DFT results

Within CCSD(T)//PBE0-D3(BJ), the gas-phase reaction TeH(NiPr2) → TeH2 + iPrN=CMe2 (remark: not checked against measurements) is found to have an enthalpy of reaction at 298 K of 12.6 kJ/mol.
the gas-phase reaction SiH3Cl + HF → SiH2FCl + H2 was studied in ωB97M-V//PBE0-D3(BJ), where its enthalpy of reaction at 298 K equals -125.6 kJ/mol, its Δ_rG (298 K, 1 bar) equals -122 kJ/mol, its Δ_rG (500 K, 1 bar) equals -119 kJ/mol and its Δ_rG (700 K, 1 bar) equals -118 kJ/mol.